Relaxed structures from a DFT study of the gas-phase insertion MoH2(EtCp)2 + SiH2 → MoH(EtCp)2(SiH3)

They can include metastable forms and fragments. Learned potentials proposed many of the starting structures.

A free molecule (14 C, 22 H, 1 Mo and 1 Si atoms, singlet), relaxed in ωB97X-D3(BJ):
38
pbc="F F F"
Mo 0.301 0.101 -0.032
C -2.478 2.607 1.244
H -3.223 2.839 2.02
H -2.579 3.366 0.452
H -2.724 1.631 0.799
C -1.068 2.599 1.83
H -0.825 3.599 2.23
H -1.019 1.911 2.691
C 0.004 2.213 0.845
C -0.044 2.331 -0.567
H -0.879 2.722 -1.145
C 1.208 1.89 -1.1
H 1.46 1.858 -2.158
C 2.064 1.514 -0.022
H 3.103 1.2 -0.097
C 1.307 1.712 1.175
H 1.667 1.534 2.188
C 2.197 -3.166 -1.433
H 2.42 -3.836 -2.277
H 2.78 -3.519 -0.567
H 2.546 -2.154 -1.691
C 0.701 -3.156 -1.135
H 0.131 -2.888 -2.038
H 0.371 -4.172 -0.852
C 0.291 -2.226 -0.024
C -1.041 -1.75 0.199
H -1.91 -2.017 -0.4
C -1.068 -0.981 1.4
H -1.95 -0.534 1.854
C 0.266 -0.981 1.916
H 0.586 -0.506 2.841
C 1.107 -1.738 1.034
H 2.167 -1.943 1.17
H 0.891 -0.452 -1.505
Si -1.374 0.096 -1.861
H -2.787 0.382 -1.43
H -1.102 1.104 -2.935
H -1.497 -1.19 -2.62

The reactants' complex (14 C, 22 H, 1 Mo and 1 Si atoms, singlet), relaxed in ωB97X-D3(BJ):
38
pbc="F F F"
Mo 0.669 -0.05 -0.496
C -3.314 -0.136 -0.813
H -4.314 -0.082 -0.356
H -2.757 -0.96 -0.342
H -3.449 -0.391 -1.876
C -2.574 1.187 -0.643
H -2.527 1.467 0.421
H -3.132 1.994 -1.151
C -1.174 1.195 -1.2
C -0.692 0.436 -2.302
H -1.247 -0.342 -2.823
C 0.648 0.819 -2.599
H 1.264 0.397 -3.39
C 1.005 1.831 -1.658
H 1.954 2.361 -1.619
C -0.108 2.05 -0.781
H -0.168 2.777 0.028
C -0.194 0.649 3.312
H -0.81 0.506 4.213
H -0.848 0.988 2.494
H 0.526 1.454 3.531
C 0.512 -0.648 2.929
H 1.171 -0.97 3.755
H -0.223 -1.456 2.787
C 1.362 -0.557 1.691
C 2.059 0.583 1.214
H 2.025 1.578 1.654
C 2.833 0.195 0.069
H 3.499 0.845 -0.495
C 2.599 -1.183 -0.194
H 3.057 -1.794 -0.968
C 1.665 -1.628 0.802
H 1.252 -2.633 0.868
H -0.157 -1.538 -0.845
H -0.628 -0.252 0.509
Si 0.495 -2.45 -2.24
H 0.735 -3.523 -1.177
H -1.014 -2.719 -2.309

The reactants' complex (14 C, 22 H, 1 Mo and 1 Si atoms, singlet), relaxed in ωB97X-D3(BJ):
38
pbc="F F F"
Mo -0.279 -0.087 0.202
C 0.993 -3.944 0.103
H 1.348 -3.258 0.887
H 0.151 -4.527 0.511
H 1.805 -4.651 -0.123
C 0.594 -3.169 -1.149
H 0.232 -3.865 -1.926
H 1.466 -2.645 -1.577
C -0.479 -2.143 -0.927
C -0.79 -1.073 -1.817
H -0.244 -0.852 -2.732
C -1.921 -0.35 -1.327
H -2.42 0.478 -1.825
C -2.301 -0.98 -0.102
H -3.148 -0.695 0.52
C -1.403 -2.068 0.153
H -1.435 -2.741 1.008
C -0.164 3.85 -0.589
H -1.089 4.211 -0.11
H 0.307 4.712 -1.086
H -0.436 3.118 -1.366
C 0.796 3.224 0.418
H 1.07 3.963 1.192
H 1.729 2.93 -0.084
C 0.248 2.021 1.133
C 1.018 0.971 1.732
H 2.104 0.904 1.703
C 0.135 0.063 2.403
H 0.426 -0.791 3.01
C -1.188 0.539 2.167
H -2.102 0.084 2.544
C -1.113 1.731 1.378
H -1.96 2.316 1.023
H 1.153 -0.926 0.245
H 0.454 0.924 -0.989
Si 2.034 0.224 -1.56
H 1.624 1.394 -2.471
H 2.785 1.106 -0.574
